Simulation summary

TiNb3S8 (R3m) | rVV10 (remark: without LO-TO splitting) | highest-frequency Γ mode without LO–TO splitting: 373 cm^-1
Ti3Si4C7 (R3m), under biaxial strain of -2% in the (10-10) plane | GGA-PBEsol | average volume per atom: 11.1 Å³ per atom
RuW3CN3 (Amm2) | PBEsol+DMFT | largest lasting magnetic moment of any d shell in the paramagnetic regime: 0.171 μB | maximum short-time (τ = 0) d-shell moment: 1.559 μB | ratio of the quasiparticle effective mass to the band mass: 1.091
CaCo3ZnAl intermetallic (P2/m) | GGA-PBEsol (remark: without LO-TO splitting) | highest-frequency Γ mode without LO–TO splitting: 382 cm^-1
calcium vanadium oxide (Ca5VO6) (C2/m), uniaxially strained by +1% along [010] | vdW-DF-C09 (remark: not the ground state) | largest on-site spin moment: 2.514 μB
Cs2VI3F (Immm), uniaxially strained by +1% along [010] | r²SCAN | average volume per atom: 37.4 Å³ per atom
lead strontium niobium oxide (Pb3SrNb2O9) (P-3m1) | SevenNet-0+D3(BJ) (machine-learned potential) | E_f: -2.09 eV atom⁻¹
VWGe2Si2 (C2/m), on the lattice of TaWGe2Si2 | r2SCAN+D3(BJ)+SOC | DOS within ~0.2 eV of E_F: 0.350 states/eV per atom
Al2PSb (P-4m2), -1% biaxial strain in the (110) plane | MACE-MPA-0 (machine-learned potential) | average volume per atom: 24.5 Å³ per atom
La3CuSnSe7 (P63) | DFT-LDA | average volume per atom: 25.0 Å³ per atom
SnGe3 (R-3m), +3% uniaxial strain along [11-20], other dimensions held | HSE12 | calculated band gap: 0.00 eV
O3-NaCoO2 (R-3m) | r²SCAN | E_f: -1.59 eV atom⁻¹
Mn2Bi intermetallic (P4/nmm) | GGA-PBEsol (remark: not the ground state; without LO-TO splitting) | highest-frequency Γ mode without LO–TO splitting: 229 cm^-1
TaTi3C2N2 (P3m1) | PBEsol+DMFT | calculated band gap: 0.00 eV
pyroxene-type BiGaO3 | HSE | calculated band gap: 3.11 eV
chromium tin oxide (CrSnO2) (P63/mmc), under biaxial strain of +0.75% in the (11-20) plane | PBEsol+DMFT | largest lasting magnetic moment of any d shell in the paramagnetic regime: 2.942 μB | maximum short-time (τ = 0) d-shell moment: 3.079 μB
Mg2Cu3As (R-3m) | rev-vdW-DF2 | DOS within ~0.2 eV of E_F: 0.272 states/eV per atom
cobalt germanide (Co3Ge) (Pm-3m) | GGA-PBEsol | DOS within ~0.2 eV of E_F: 1.684 states/eV per atom | average electron speed at the Fermi level: 1.464 10⁵ m/s | spin polarisation in the vicinity of the Fermi level: -50.94 % | largest on-site spin moment: 0.905 μB
YRh2Sn intermetallic (I4/mmm) | HSE | elastic modulus C13: 122.9 GPa | elastic modulus C33: 210.3 GPa | elastic modulus C44: 70.57 GPa | Poisson's ratio from the Hill-averaged bulk and shear moduli: 0.314 | longitudinal acoustic velocity (polycrystalline average): 4.957 km s⁻¹ | S-wave velocity of the polycrystalline material: 2.580 km s⁻¹
VSn intermetallic (R-3m) | r²SCAN | volumetric mass density: 7.871 g/cm3 | mean nearest-neighbour distance: 2.838 angstrom | lattice parameter a: 3.046 angstrom | length of lattice vector c: 13.36 angstrom | shortest Sn–X distance (X any atom): 2.838 angstrom
lutetium copper silicide (LuCuSi) (P63mc), under biaxial strain of +2% in the (0001) plane | mTASK | DOS within ~0.2 eV of E_F: 0.112 states/eV per atom
Na5LiO6 (R32) | AM05 | effective mass of electrons: 0.63 m0
CeOHI (R-3m) | rVV10 | elastic modulus C13: 16.47 GPa | elastic modulus C33: 51.90 GPa | elastic modulus C44: 9.05 GPa | Poisson's ratio from the Hill-averaged bulk and shear moduli: 0.277
α-TiPd | WC | DOS within ~0.2 eV of E_F: 1.183 states/eV per atom | average electron speed at the Fermi level: 2.985 10⁵ m/s
barium calcium niobium boride (BaCaNb2B8) (Immm) | TM | DOS within ~0.4 eV of E_F: 0.271 states/eV per atom
Cd3Hg2STe4 (R3m) | GGA-PBEsol | E_f: -0.30 eV atom⁻¹
Nb2GaC MAX phase (P63/mmc) | r²SCAN | average volume per atom: 14.4 Å³ per atom
Cd4AsP7 (P2) | r²SCAN | calculated band gap: 0.95 eV
barium calcium selenide (BaCaSe2) (R-3m) | PBEsol+D3 | calculated minimum direct band gap: 2.465 eV
AlNb2B6 (P6/mmm) | PET-OMat-S (machine-learned potential) | average volume per atom: 9.1 Å³ per atom
Ti3InN (Pm-3m), +3% uniaxial strain along [001] | GGA-PBEsol | elastic strain energy: 0.717 meV per atom | uniaxial tensile stress (negative in compression): 1.959 GPa
V2Re intermetallic (P-3m1) | PET-MAD-S 1.6 (machine-learned potential) | G_H: 77.78 GPa | aggregate Young's modulus Y (VRH): 205.0 GPa | elastic modulus C11: 285.1 GPa | elastic modulus C12: 126.9 GPa | elastic modulus C13: 146.7 GPa | elastic modulus C33: 280.3 GPa